Simulation summary

crystal; space group; method; remark; largest spin moment on one atom [μB]
MnCoSe₂; P4̄m2; HSE06 hybrid DFT; doubtful; 4.093